Crystal & Symmetry & System & Method & Remark & Result \\
\hline
molybdenum ditelluride & #11 & holes & r2SCAN + spin-orbit coupling & The undoped crystal's own electrons and holes change the coefficient by 10 μV/K or more up to 10²⁰ per cm³ at 300 K, up to 10²¹ at 600 K and up to 10²¹ at 900 K, and the second set's often at heavier doping and lower temperature too. Those values, of which some even have their sign reversed, hang on the overlap, and on giving electrons and holes the same relaxation time. r2SCAN can close a real gap & 600 K Seebeck coefficient when doped to 1e+20 carriers per cubic centimeter 4 uV/K \\
21H-silicon carbide & - & holes & HSE06 + spin-orbit coupling & - & 600 K Seebeck coefficient when doped to 1e+18 carriers per cubic centimeter 699 uV/K; 600 K Seebeck coefficient when doped to 1e+19 carriers per cubic centimeter 501 uV/K; 600 K Seebeck coefficient when doped to 1e+20 carriers per cubic centimeter 307 uV/K; 600 K Seebeck coefficient when doped to 1e+21 carriers per cubic centimeter 130 uV/K \\
zinc sulphide & #156 & electron carriers & HSE06 + spin-orbit coupling & - & 600 K Seebeck coefficient when doped to 1e+18 carriers per cubic centimeter -378 uV/K; 600 K Seebeck coefficient when doped to 1e+19 carriers per cubic centimeter -190 uV/K; 600 K Seebeck coefficient when doped to 1e+20 carriers per cubic centimeter -60 uV/K \\
C$_{4}$H$_{2}$KN$_{3}$O & #14 & holes & r2SCAN + spin-orbit coupling & The holes are so heavy that they may hop rather than move in bands, which the calculation assumes & 600 K Seebeck coefficient when doped to 1e+18 carriers per cubic centimeter 817 uV/K; 600 K Seebeck coefficient when doped to 1e+19 carriers per cubic centimeter 618 uV/K; 600 K Seebeck coefficient when doped to 1e+20 carriers per cubic centimeter 419 uV/K; 600 K Seebeck coefficient when doped to 1e+21 carriers per cubic centimeter 216 uV/K \\
Bi2Te2O5(TeO3)2 & P21/c & holes & r2SCAN + spin-orbit coupling & The holes are so heavy that they may hop rather than move in bands, which the calculation assumes & 600 K Seebeck coefficient when doped to 1e+18 carriers per cubic centimeter 742 uV/K; 600 K Seebeck coefficient when doped to 1e+19 carriers per cubic centimeter 544 uV/K; 600 K Seebeck coefficient when doped to 1e+20 carriers per cubic centimeter 346 uV/K; 600 K Seebeck coefficient when doped to 1e+21 carriers per cubic centimeter 151 uV/K \\
WAl$_{5}$ & #182 & holes & r2SCAN + spin-orbit coupling & The undoped crystal's own electrons and holes change the coefficient by 10 μV/K or more up to 10²¹ per cm³ at 300 K, up to 10²¹ at 600 K and up to 10²¹ at 900 K, and the second set's often at heavier doping and lower temperature too. Those values, of which some even have their sign reversed, hang on the overlap, and on giving electrons and holes the same relaxation time. HSE06 gives these bands no gap & 600 K Seebeck coefficient when doped to 1e+21 carriers per cubic centimeter -4 uV/K \\
ordered Mg$_{0.2}$Zn$_{0.8}$Se & #156 & electron carriers & r2SCAN + spin-orbit coupling & - & 600 K Seebeck coefficient when doped to 1e+18 carriers per cubic centimeter -332 uV/K; 600 K Seebeck coefficient when doped to 1e+19 carriers per cubic centimeter -149 uV/K; 600 K Seebeck coefficient when doped to 1e+20 carriers per cubic centimeter -50 uV/K \\
clinopyroxene CaZnGe$_{2}$O$_{6}$ & #15 & holes & HSE06 + spin-orbit coupling & - & 600 K Seebeck coefficient when doped to 1e+18 carriers per cubic centimeter 781 uV/K; 600 K Seebeck coefficient when doped to 1e+19 carriers per cubic centimeter 582 uV/K; 600 K Seebeck coefficient when doped to 1e+20 carriers per cubic centimeter 385 uV/K; 600 K Seebeck coefficient when doped to 1e+21 carriers per cubic centimeter 193 uV/K \\
Cu2S & P43212 & electrons & HSE06 + spin-orbit coupling & - & 600 K Seebeck coefficient when doped to 1e+18 carriers per cubic centimeter -446 uV/K; 600 K Seebeck coefficient when doped to 1e+19 carriers per cubic centimeter -258 uV/K; 600 K Seebeck coefficient when doped to 1e+20 carriers per cubic centimeter -123 uV/K \\
Rh$_{2}$Se$_{3}$ & #60 & electron carriers & r2SCAN + spin-orbit coupling & The undoped crystal's own electrons and holes change the coefficient by 10 μV/K or more up to 10²⁰ per cm³ at 300 K, up to 10²¹ at 600 K and up to 10²¹ at 900 K, and the second set's often at heavier doping and lower temperature too. Those values hang on the overlap, and on giving electrons and holes the same relaxation time. r2SCAN can close a real gap & 600 K Seebeck coefficient when doped to 1e+18 carriers per cubic centimeter -9 uV/K \\
Sr2GeTe2S2 & P21/m & holes & HSE06 + spin-orbit coupling & - & 600 K Seebeck coefficient when doped to 1e+21 carriers per cubic centimeter 40 uV/K \\
PrPt$_{2}$ & #227 & holes & HSE & - & 600 K Seebeck coefficient when doped to 1e+18 carriers per cubic centimeter 16 uV/K; 600 K Seebeck coefficient when doped to 1e+19 carriers per cubic centimeter 16 uV/K; 600 K Seebeck coefficient when doped to 1e+20 carriers per cubic centimeter 16 uV/K; 600 K Seebeck coefficient when doped to 1e+21 carriers per cubic centimeter 22 uV/K \\
cubic TiS2 & Fd-3m & holes & HSE06 + spin-orbit coupling & - & 600 K Seebeck coefficient when doped to 1e+18 carriers per cubic centimeter -10 uV/K; 600 K Seebeck coefficient when doped to 1e+19 carriers per cubic centimeter 226 uV/K; 600 K Seebeck coefficient when doped to 1e+20 carriers per cubic centimeter 190 uV/K; 600 K Seebeck coefficient when doped to 1e+21 carriers per cubic centimeter 84 uV/K \\
InTeS & #14 & electron carriers & r2SCAN + spin-orbit coupling & The undoped crystal's own electrons and holes change the coefficient by 10 μV/K or more up to 10¹⁹ per cm³ at 300 K, up to 10²⁰ at 600 K and up to 10²⁰ at 900 K, and the second set's often at heavier doping and lower temperature too. Those values, of which some even have their sign reversed, hang on the gap, and on giving electrons and holes the same relaxation time. r2SCAN usually makes a gap too narrow. HSE06 gives these bands a gap of 0.46 eV & 600 K Seebeck coefficient when doped to 1e+18 carriers per cubic centimeter 24 uV/K; 600 K Seebeck coefficient when doped to 1e+19 carriers per cubic centimeter -22 uV/K \\
Bi$_{4}$As$_{2}$S$_{3}$ & #164 & electron carriers & r2SCAN + spin-orbit coupling & The undoped crystal's own electrons and holes change the coefficient by 10 μV/K or more up to 10¹⁹ per cm³ at 300 K, up to 10²⁰ at 600 K and up to 10²⁰ at 900 K, and the second set's often at heavier doping and lower temperature too. Those values, of which some even have their sign reversed, hang on the gap, and on giving electrons and holes the same relaxation time. r2SCAN usually makes a gap too narrow. HSE06 gives these bands a gap of 0.10 eV & 600 K Seebeck coefficient when doped to 1e+18 carriers per cubic centimeter 41 uV/K; 600 K Seebeck coefficient when doped to 1e+19 carriers per cubic centimeter 13 uV/K \\
hexagonal copper monosulfide & - & holes & HSE06 + spin-orbit coupling & - & 600 K Seebeck coefficient when doped to 1e+21 carriers per cubic centimeter 6 uV/K \\
Cs$_{2}$Pd$_{3}$S$_{4}$ & #69 & holes & HSE06 + spin-orbit coupling & - & 600 K Seebeck coefficient when doped to 1e+18 carriers per cubic centimeter 737 uV/K; 600 K Seebeck coefficient when doped to 1e+19 carriers per cubic centimeter 538 uV/K; 600 K Seebeck coefficient when doped to 1e+20 carriers per cubic centimeter 340 uV/K; 600 K Seebeck coefficient when doped to 1e+21 carriers per cubic centimeter 140 uV/K \\
Ba$_{5}$Nb$_{2}$O$_{10}$ & #36 & electron carriers & r2SCAN + spin-orbit coupling & - & 600 K Seebeck coefficient when doped to 1e+18 carriers per cubic centimeter -620 uV/K; 600 K Seebeck coefficient when doped to 1e+19 carriers per cubic centimeter -422 uV/K; 600 K Seebeck coefficient when doped to 1e+20 carriers per cubic centimeter -233 uV/K; 600 K Seebeck coefficient when doped to 1e+21 carriers per cubic centimeter -80 uV/K \\
Bi$_{2}$TeI & #166 & holes & r2SCAN + spin-orbit coupling & The undoped crystal's own electrons and holes change the coefficient by 10 μV/K or more up to 10²⁰ per cm³ at 300 K, up to 10²⁰ at 600 K and up to 10²¹ at 900 K, and the second set's often at heavier doping and lower temperature too. Those values, of which some even have their sign reversed, hang on the overlap, and on giving electrons and holes the same relaxation time. r2SCAN can close a real gap. HSE06 gives these bands no gap & 600 K Seebeck coefficient when doped to 1e+18 carriers per cubic centimeter -5 uV/K \\
SrCuSb & #194 & electron carriers & r2SCAN + spin-orbit coupling & The undoped crystal's own electrons and holes change the coefficient by 10 μV/K or more up to 10²⁰ per cm³ at 300 K, up to 10²⁰ at 600 K and up to 10²¹ at 900 K, and the second set's often at heavier doping and lower temperature too. Those values, of which some even have their sign reversed, hang on the overlap, and on giving electrons and holes the same relaxation time. r2SCAN can close a real gap. HSE06 gives these bands a gap of 0.23 eV & 600 K Seebeck coefficient when doped to 1e+19 carriers per cubic centimeter -8 uV/K \\
hafnium silicon selenide & #129 & electron carriers & HSE06 + spin-orbit coupling & - & 600 K Seebeck coefficient when doped to 1e+18 carriers per cubic centimeter -4 uV/K; 600 K Seebeck coefficient when doped to 1e+19 carriers per cubic centimeter -4 uV/K; 600 K Seebeck coefficient when doped to 1e+20 carriers per cubic centimeter -4 uV/K; 600 K Seebeck coefficient when doped to 1e+21 carriers per cubic centimeter -1 uV/K \\
LaCuO$_{2}$ & #194 & holes & HSE06 + spin-orbit coupling & - & 600 K Seebeck coefficient when doped to 1e+18 carriers per cubic centimeter 828 uV/K; 600 K Seebeck coefficient when doped to 1e+19 carriers per cubic centimeter 629 uV/K; 600 K Seebeck coefficient when doped to 1e+20 carriers per cubic centimeter 431 uV/K; 600 K Seebeck coefficient when doped to 1e+21 carriers per cubic centimeter 233 uV/K \\
Zn$_{4}$InGaO$_{7}$ & #194 & electron carriers & r2SCAN + spin-orbit coupling & - & 600 K Seebeck coefficient when doped to 1e+20 carriers per cubic centimeter -65 uV/K \\
HfP2 & Pnma & holes & r2SCAN + spin-orbit coupling & The undoped crystal's own electrons and holes change the coefficient by 10 μV/K or more up to 10²¹ per cm³ at 300 K, up to 10²¹ at 600 K and up to 10²¹ at 900 K, and the second set's often at heavier doping and lower temperature too. Those values, of which some even have their sign reversed, hang on the overlap, and on giving electrons and holes the same relaxation time. r2SCAN can close a real gap. HSE06 gives these bands no gap & 600 K Seebeck coefficient when doped to 1e+19 carriers per cubic centimeter -2 uV/K; 600 K Seebeck coefficient when doped to 1e+21 carriers per cubic centimeter 3 uV/K \\
strontium nickelate & #186 & holes & HSE06 + spin-orbit coupling & - & 600 K Seebeck coefficient when doped to 1e+18 carriers per cubic centimeter 789 uV/K; 600 K Seebeck coefficient when doped to 1e+19 carriers per cubic centimeter 591 uV/K; 600 K Seebeck coefficient when doped to 1e+20 carriers per cubic centimeter 397 uV/K; 600 K Seebeck coefficient when doped to 1e+21 carriers per cubic centimeter 225 uV/K \\
LaSnF7 & P21/c & electrons & r2SCAN + spin-orbit coupling & - & 600 K Seebeck coefficient when doped to 1e+21 carriers per cubic centimeter -32 uV/K \\
Ba3ScTe5 & P63/mcm & electrons & HSE06 + spin-orbit coupling & - & 600 K Seebeck coefficient when doped to 1e+19 carriers per cubic centimeter 2 uV/K; 600 K Seebeck coefficient when doped to 1e+20 carriers per cubic centimeter 2 uV/K; 600 K Seebeck coefficient when doped to 1e+21 carriers per cubic centimeter 8 uV/K \\
lutetium pyrosilicate & #12 & holes & HSE06 + spin-orbit coupling & - & 600 K Seebeck coefficient when doped to 1e+18 carriers per cubic centimeter 798 uV/K; 600 K Seebeck coefficient when doped to 1e+19 carriers per cubic centimeter 600 uV/K; 600 K Seebeck coefficient when doped to 1e+20 carriers per cubic centimeter 403 uV/K; 600 K Seebeck coefficient when doped to 1e+21 carriers per cubic centimeter 216 uV/K \\
alpha-yttrium pyrosilicate & #2 & electron carriers & HSE06 + spin-orbit coupling & - & 600 K Seebeck coefficient when doped to 1e+21 carriers per cubic centimeter -26 uV/K \\
LaNb$_{7}$O$_{19}$ & #150 & holes & r2SCAN + spin-orbit coupling & - & 600 K Seebeck coefficient when doped to 1e+18 carriers per cubic centimeter 663 uV/K; 600 K Seebeck coefficient when doped to 1e+19 carriers per cubic centimeter 465 uV/K; 600 K Seebeck coefficient when doped to 1e+20 carriers per cubic centimeter 267 uV/K; 600 K Seebeck coefficient when doped to 1e+21 carriers per cubic centimeter 83 uV/K \\
α-BaCaAlF$_{7}$ & - & holes & HSE06 + spin-orbit coupling & The holes are so heavy that they may hop rather than move in bands, which the calculation assumes & 600 K Seebeck coefficient when doped to 1e+18 carriers per cubic centimeter 777 uV/K; 600 K Seebeck coefficient when doped to 1e+19 carriers per cubic centimeter 578 uV/K; 600 K Seebeck coefficient when doped to 1e+20 carriers per cubic centimeter 379 uV/K; 600 K Seebeck coefficient when doped to 1e+21 carriers per cubic centimeter 175 uV/K \\
HfZr$_{2}$Se$_{6}$ & #164 & holes & HSE06 + spin-orbit coupling & - & 600 K Seebeck coefficient when doped to 1e+21 carriers per cubic centimeter 57 uV/K \\